According to HSE, Y<sub>2</sub>SSe<sub>2</sub> (Immm, orthorhombic) (+3% (100) biaxial strain, out-of-plane dimension fixed) has a calculated bandgap of 2.05 eV. At the DD-r2SCANH level, Ba<sub>2</sub>SrO<sub>3</sub> (Immm, orthorhombic) (under uniaxial strain of -1.5% in the [010] direction) shows a calculated bandgap of 4.47 eV. At the PBEsol+D3 level, CO2 (P42/mnm) (at 4 GPa) shows a calculated bandgap of 6.52 eV. At the DD-r2SCANH level, GaBr2I (P-1) (at 6 GPa) shows a calculated bandgap of 3.90 eV.